HfMnGaC [P6̄m2] was studied in MACE-MPA-0 (machine-learned potential), where its Voigt–Reuss–Hill shear modulus equals 68.66 GPa, its Young's modulus (Voigt–Reuss–Hill average) equals 172.6 GPa, its c11 equals 221.6 GPa, its c12 equals 77.11 GPa, its c13 equals 86.66 GPa and its c33 equals 142.3 GPa.